According to DFT (r2SCAN), the (010) surface of NiCu5Al6 (Cmmm) (18.5 Å film) has an average DOS within approximately ±0.2 eV of the Fermi level of 0.207 states/eV per atom.
At the DFT (r2SCAN) level, a (010)-oriented Pd₃CuZn surface (Cmcm, No. 63) (slab thickness = 8.3 Å) shows an average DOS within approximately ±0.2 eV of the Fermi level of 0.433 states/eV per atom.